formula; space group; theory; energy relative to the Fmmm order [meV/atom]
In₂TeS; Amm2; LDA; -14.61